crystal  space group  system  method  remark  result
Mn5GaB2  I4/mcm  -  DFT-r2SCAN  -  shear modulus 107 GPa; Young's modulus 254 GPa
KNaB2Te2O10  C2  -  DFT-r2SCAN  -  volume 10.7 Å³ per atom
NaSr3SiS3  Pban  -  mBJ  -  calculated excess of the least direct gap over the band gap in mBJ 0.34 eV
monoclinic AgHfScSe4  Pm  (010) facet  the study of adsorption in HSE06+D4 (starting from r²SCAN's structures)  -  adsorption energy of CO by HSE06+D4 -0.73 eV
trigonal B3TlZr2  P-3m1  -  DFT-r2SCAN  -  magnetic moment 0.06 μB per atom
LaAlN2  Pmmn  -  r²SCAN+rVV10  -  density 6.14 g/cm³; cohesive energy 5.96 eV/atom
monoclinic Cu5Sn4  P2_1/c  -  DFT-r2SCAN  -  magnetic moment 0.00 μB per atom
cubic CoSb4Sc4  P-43m  -  DFT-r2SCAN  -  volume 23.7 Å³ per atom
tetragonal CoMn4Sb2  I4/mcm  -  DFT-r2SCAN  -  density 6.98 g/cm³; cohesive energy 3.38 eV/atom; states at Fermi level 0.279 per eV per atom
monoclinic C12CuN12Na11O12  C2  (201) facet  DFT-r2SCAN  -  surface energy 0.38 J/m²
rhombohedral ordered Mg0.5Zn0.5Te0.5Se0.5  R3m  hydrogen interstitial (H_i)  r²SCAN, against HSE06's band edges  -  defect's donor level, below the conduction-band bottom 1.59 eV; defect's acceptor level, above the valence-band top 0.54 eV; defect's deepest level, from the nearer band edge 0.54 eV; formation energy of interstitial H⁺ at the valence-band top 1.49 eV
Nb3MoMnBeSi2  C2/m  -  DFT-r2SCAN  -  formation energy -0.48 eV per atom
tetragonal Ca4OP2  I-42d  -  r²SCAN+rVV10  -  magnetic moment 0.00 μB per atom
monoclinic Ag8As7O32SiSr7Tl  Cm  -  r²SCANh  -  volume 14.5 Å³ per atom
triclinic Ge6In14PdS28  P1  -  r²SCANh  -  formation energy -0.57 eV per atom
rhombohedral Gd6MoO12  R-3  -  DFT-HSE06  -  calculated least direct gap 3.54 eV
LiMnCrO4  P4122  -  r²SCANh  -  volume 9.7 Å³ per atom
Cs2TeO3  P-3  no spin  DFT-r2SCAN  -  density 4.58 g/cm³; cohesive energy 3.64 eV/atom
orthorhombic LiO13Ta5  Pmc2_1  -  DFT-r2SCAN  -  magnetic moment 0.00 μB per atom
rhombohedral Ge2Ni3  R-3m  -  DFT-r2SCAN  -  formation energy -0.26 eV per atom
monoclinic HN5Nb2Sc2  C2  (30-1) facet  DFT-r2SCAN  on (30−1), N next to Sc, H to N and Sc  barrier to splitting adsorbed NH3 in r2SCAN 0.42 eV; transition-state energy for splitting NH3 in r2SCAN -0.46 eV
monoclinic ordered Mg0.5Hg0.5SiO3  C2/c  -  DFT-r2SCAN  -  formation energy -2.51 eV per atom
monoclinic Ge3K2S12Sc12  C2/m  -  DFT-r2SCAN  -  density 3.29 g/cm³; energy above competing phases 7 meV/atom; cohesive energy 5.23 eV/atom; states at Fermi level 0.14 per eV per atom
trigonal N10Pb6Zr15  P-3m1  (0001) facet  DFT-r2SCAN  -  surface energy 0.08 J/m²